HfNbRh$_{6}$ (P4/mmm), neutral antisite Hf on the Rh sublattice (site 1 of 2), 32-atom supercell | HISS | density of states within about 0.4 eV of the Fermi level 0.396 states/eV per atom
Li$_{2}$BaGeO$_{4}$ (I-42m), Ga substituting for Ge, dopant: Ga, 25% | r2SCAN | lattice constant a 5.377 Å | lattice constant c 7.185 Å | mean distance from the doped site to its 4 nearest neighbours 1.850 Å | change in volume per atom -0.072 %
Ba$_{3}$CaO$_{4}$ (Pm-3m) | PBEsol | hole mass (harmonic mean over directions) 0.868 m_e | shear modulus (Hill average) 42.31 GPa | Young's modulus (Hill average) 108.5 GPa | elastic constant C11 147.2 GPa | elastic constant C12 51.12 GPa | elastic constant C44 38.89 GPa
CsMnBiCl6 (P312) | PBEsol | volume 34.0 Å³/atom
CoGaSn (F-43m), Cu substituting for Ga, 1 in 8 | OFR2 | substitution energy 0.74 eV
MnFeAu$_{4}$Zn$_{2}$ (P4/mmm) | PBEsol+DMFT | largest lasting moment of a d shell in the paramagnet 3.646 μB | largest instantaneous moment of a d shell 3.749 μB
NaLiBe$_{2}$P$_{2}$ (P-3m1), (11-20) surface, 5.5-Å-thick slab | HSE06 | electron affinity 3.07 eV
Sc3Au2Cu (P-3m1) | r2SCAN | density of states within about 0.4 eV of the Fermi level 0.691 states/eV per atom
RhNiP (P31m), Se substituting for P (3-fold site), 1 in 9 | r2SCAN+SOC (remark: doubtful: it includes the strain energy of another functional's geometry) | substitution energy 1.48 eV
TiPd (P4/mmm), (110) surface, 9.9 Å film | SCAN+rVV10 | density of states within about 0.2 eV of the Fermi level 1.453 states/eV per atom
Sc6InAl5 (C2/m) | LDA | density of states within about 0.4 eV of the Fermi level 0.579 states/eV per atom
Ta3Nb2VC6 (C2/m), (010) surface, 14.0 Å film | BEEF-vdW (remark: doubtful: it includes the strain energy of another functional's geometry) | surface energy 3.28 J/m2
NaLa$_{2}$FeO$_{6}$ (R-3), neutral H in an interstitial position, 30-atom supercell | HSE06 (remark: doubtful) | calculated widest gap near the Fermi level 1.125 eV
A15 Ta$_{3}$Sn, Bi substituting for Sn, dopant: Bi, 25% | optB88-vdW | density of states within about 0.4 eV of the Fermi level 0.939 states/eV per atom
Cs$_{2}$Rb$_{2}$OAt$_{2}$ (I4/mmm) | optB86b-vdW (remark: doubtful: it includes the strain energy of another functional's geometry) | energy of formation -1.44 eV/atom
In$_{3}$P$_{2}$As (C2), (100) surface, 12.6-Å-thick slab | PBEsol+D3 | electron affinity 4.07 eV